[r²SCAN] hexagonal close-packed Pd: near-Fermi-level density of states (DOS, window half-width ≈ 0.2 eV) = 2.237 states/eV per atom, Fermi velocity averaged over the Fermi surface = 2.545 10⁵ m/s
[GGA-PBEsol] B2 BePd: near-Fermi-level density of states (DOS, window half-width ≈ 0.2 eV) = 0.399 states/eV per atom, Fermi velocity averaged over the Fermi surface = 5.689 10⁵ m/s
[GGA-PBEsol] orthorhombic TaNbN2 (Pmm2): near-Fermi-level density of states (DOS, window half-width ≈ 0.2 eV) = 0.066 states/eV per atom
[GGA-PBE] ZrTi4N5 (I4/m), +2.4% uniaxial strain along [100], other dimensions held: near-Fermi-level density of states (DOS, window half-width ≈ 0.2 eV) = 0.456 states/eV per atom, strain energy = 8.657 meV atom⁻¹, applied uniaxial stress (σ > 0 for tension) = 11.10 GPa
[GGA-PBEsol] monoclinic TaPtSe4 (P2/m): near-Fermi-level density of states (DOS, window half-width ≈ 0.2 eV) = 0.570 states/eV per atom
[BLYP] orthorhombic V6BC3 (Amm2): near-Fermi-level density of states (DOS, window half-width ≈ 0.2 eV) = 0.516 states/eV per atom
[revPBE+D3(BJ)] LuGaPb (Imma): near-Fermi-level density of states (DOS, window half-width ≈ 0.2 eV) = 0.574 states/eV per atom
[LDA] monoclinic In4ISe2S (Cm): near-Fermi-level density of states (DOS, window half-width ≈ 0.2 eV) = 0.440 states/eV per atom